Calculated properties

Formula	Symmetry	System	experiment	Functional	Remark	Result
(01-12)-oriented MgNi2Sn2 surface	P-3m1, no. 164	spin-unpolarized	-	DFT (r2SCAN)	-	surface energy γ 1.09 J m⁻²
Tl2BaTe2	P-3m1, no. 164	-	-	r²SCAN+rVV10	-	total magnetic moment per atom 0.00 μ_B/atom
Ni3C	R-3c	-	-	DFT (r2SCAN)	-	average interband ε2 from 800 to 2500 nm 37.9; mean absorption cross section per unit volume of a small sphere in water at wavelengths from 700 to 1350 nm 5.8 μm² per μm³; mean absorption cross section per unit volume of a small sphere in water at wavelengths from 400 to 700 nm 15.9 μm² per μm³
Sr3Cu2O4Cl2	I4/mmm, no. 139	-	-	DFT (r2SCAN)	without LO-TO splitting	highest phonon wavenumber at q = 0 (without LO–TO splitting) 510 cm⁻¹
ordered SiSe0.25S0.75	P-1, no. 2	-	-	r²SCAN+rVV10	-	mean atomic volume 20.1 Å^3/atom
Sr4Nb5O15	C2/m	-	-	r²SCAN+rVV10	-	calculated density 5.49 g/cm^3; E_compound − E_competing phases -1 meV atom⁻¹; atomization energy per atom 6.69 eV atom⁻¹; DOS(EF) 0.21 per eV per atom
Zn2GeSe4	I-42m, no. 121	-	-	r²SCAN with independent particles and HSE06's gap, where absorption reaches 1 per μm	-	E(α = 1 μm⁻¹) 2.62 eV
MgAuGa	P-62m	(10-11) surface	-	DFT (r2SCAN)	-	surface energy γ 0.84 J m⁻²
Sr5Nb4O15	P-3c1, no. 165	-	-	r²SCAN+rVV10	-	bulk modulus 136 GPa
Y2SnTe4	C2/m, no. 12	-	-	r²SCAN+rVV10	-	κph,a (300 K, r2SCAN BTE) 0.94 W/(m K); lattice contribution to the thermal conductivity along b at 300 K (Boltzmann transport, r2SCAN meta-GGA) 1.45 W/(m K); phonon thermal conductivity along the c axis at 300 K from r2SCAN Boltzmann transport calculations 1.01 W/(m K); Λ50 at 300 K (phonon BTE, r2SCAN) 16.5 nm; lattice contribution to the thermal conductivity at 300 K (directional average, single isotope per element, r2SCAN + BTE) 1.16 W/(m K); Γ_4ph/Γ_total of heat-carrying phonons at 300 K (r2SCAN, BTE) 8.6 %
Ba7Al4Ge9	Fmm2, no. 42	-	-	Meep, on r²SCAN	-	wire-grid extinction ratio (ER) at λ = 365 nm 28.9 dB; TM transmittance of the wire-grid polarizer at 365 nm 65 %
BaLaMgRuO6	F-43m, no. 216	-	-	Meep, on r²SCAN with the gap of HSE06	-	wire-grid extinction ratio (ER) at λ = 365 nm 4.6 dB; TM transmittance of the wire-grid polarizer at 365 nm 83 %
ordered ZnTe0.8Se0.2	I-4, no. 82	spin-unpolarized	-	r²SCAN+rVV10	-	E_f -0.58 eV atom⁻¹
Y2Re3Ru	P63/mmc, no. 194	-	-	DFT (r2SCAN)	-	bulk modulus 202 GPa
Ca2Pt7InP3	I-4m2, no. 119	-	-	DFT (r2SCAN)	-	E_f -0.95 eV atom⁻¹
YAgTe2	P-421m	-	-	r²SCANh	-	calculated bandgap 1.60 eV
CuGeAsS	Pca21	-	-	r²SCAN+rVV10	-	mean atomic volume 19.8 Å^3/atom
(011)-oriented AlTi2O5 surface	Cmcm, no. 63	-	-	DFT (r2SCAN)	-	surface energy γ 0.97 J m⁻²
β′-molybdenum(VI) oxide	-	-	MoO3 (Pnma): refractive index = 2.3	r²SCAN+U, of the electrons alone, at long wavelengths	-	refractive index anisotropy (Δn) 0.463; refractive index 2.330
PdZnIn	Pnma, no. 62	-	-	r²SCAN+rVV10	-	plasma frequency for light polarized along a 4.92 eV; plasma frequency ωp along b 7.77 eV; plasma energy along the c direction 6.44 eV; highest Drude plasma frequency along any direction 7.77 eV
Si2BP	I-42d	-	-	an independent-particle absorption spectrum (r²SCAN, shifted to G0W0's gap)	-	calculated absorption onset relative to the band gap 2.06 eV; birefringence at a wavelength of 589 nm 0.091; index of refraction n for 589 nm light 3.33
HfSiSe	P4/nmm	-	-	the Boltzmann equation for a metal (on r²SCAN's electron-phonon coupling, with PBEsol's spin-orbit correction)	-	electronic mean free path ℓ at T = 300 K from r²SCAN, with any spin–orbit coupling correction included 21.4 nm; ρph(300 K) 17.85 micro-ohm cm; line resistivity at 8 nm linewidth and 300 K (square cross-section, r2SCAN with any spin-orbit coupling correction) 46.8 micro-ohm cm; electron Drude lifetime τD at T = 300 K from r2SCAN, with spin–orbit correction if any 30.5 fs; ρ_max/ρ_min over directions (r2SCAN, SOC-corrected where applicable) 8.93; ρph(300 K) along the best-conducting direction (r2SCAN, SOC-corrected where applicable) 12.57 micro-ohm cm
K2PdSe2	Immm	-	-	derived from AMSET without the carriers' screening of phonons (r²SCAN's bands fitted to HSE06's, with spin-orbit coupling), and from the phonons' Boltzmann equation (r²SCAN+rVV10)	-	peak p-type ZT at 600 K with the lattice thermal conductivity scaled from 300 K 0.317
(130)-oriented Ti3ZnO surface	Cmcm, no. 63	-	-	DFT (r2SCAN)	-	workfunction 3.86 eV
TbFe6Ge6	Cmcm, no. 63	-	-	DFT (r2SCAN)	4f levels left out	calculated bandgap 0.00 eV
(101)-oriented MgNiGe surface	Pnma, no. 62	spin-unpolarized	-	DFT (r2SCAN)	-	surface energy γ 1.05 J m⁻²
Cs2LiNbS4	Fddd, no. 70	-	-	an independent-particle absorption spectrum (r²SCAN+rVV10, shifted to HSE06's gap)	-	calculated absorption onset relative to the band gap 0.29 eV; birefringence at a wavelength of 589 nm 0.078; index of refraction n for 589 nm light 2.14
PbBiO2I	I4mm	-	-	DD-r²SCANH with spin-orbit coupling	-	Eg^dir − Eg (DD-r2SCANH) 0.20 eV
Sm2Zr2O7	Fd-3m	-	-	r²SCANh	4f levels left out	calculated bandgap 4.69 eV
Ta3O7F	Cmmm	(100) surface	-	DFT (r2SCAN)	-	valence band maximum below the vacuum level 7.45 eV
Ba3IrO6	C2/m, no. 12	-	-	hybrid DFT (HSE06)	-	calculated bandgap 1.95 eV
CaIr2GaSi	P4/nmm	(101) surface	-	DFT (r2SCAN)	-	workfunction 3.40 eV